Crystal & System & Functional & DOS near E$_{F}$ (about ±0.2 eV) [states/eV per atom] \\
\hline
orthorhombic WP$_{2}$(010) surface & 11.1 Å thick layer & PW91 & 0.369 \\